Simulation summary

Within transition-state theory on ωB97M-V//r2SCAN+rVV10, the etch step (*Si)SiCl3 + HF(g) → *SiH + SiCl3F(g) (HF breaking the last Si-Si back bond) on Si(111) with one H on each top Si atom (surface area of 1.15 nm² per cell) (remark: r2SCAN+rVV10 missed its lab check on barriers) is found to have a base-10 logarithm of the forward rate per unoccupied site in s⁻¹, from the gas at 1 Torr, 25 °C of -27.5, a base-10 logarithm of the forward rate per unoccupied site in s⁻¹, from the gas at 1 Torr, 250 °C of -14.5, a base-10 logarithm of the forward rate per unoccupied site in s⁻¹, from the gas at 1 Torr, 600 °C of -7.5, a log10 of the first-order rate constant in s⁻¹ for reaction of the adsorbed reactant at 25 °C of -21.2 and a log10 of the first-order rate constant in s⁻¹ for reaction of the adsorbed reactant at 250 °C of -7.2.
Within transition-state theory on ωB97M-V//r2SCAN+rVV10 with a CCSD(T) cluster correction, the etch step (*O)2SiF2 + H2O(g) → (*O)SiF2(OH) + *OH (H2O breaking the Si-O back bond) on OH-covered amorphous SiO2 (4.1 nm⁻²) (initial Si site coordination: 2 F at 1.58/1.58 Å + 2 O at 1.59/1.61 Å, A_cell = 1.45 nm²) (remark: r2SCAN+rVV10 missed its lab check on barriers; one patch of a glass that a learned potential made; one site of one small amorphous model; the reference surface relaxed to a lower form; the surface is metastable, as it has a lower form) is found to have a base-10 logarithm of the forward rate per unoccupied site in s⁻¹, from the gas at 1 Torr, 25 °C of -11.9, a base-10 logarithm of the forward rate per unoccupied site in s⁻¹, from the gas at 1 Torr, 250 °C of -6.0, a base-10 logarithm of the forward rate per unoccupied site in s⁻¹, from the gas at 1 Torr, 600 °C of -2.8, a log10 of the first-order rate constant in s⁻¹ for reaction of the adsorbed reactant at 25 °C of -5.1 and a log10 of the first-order rate constant in s⁻¹ for reaction of the adsorbed reactant at 250 °C of 2.5.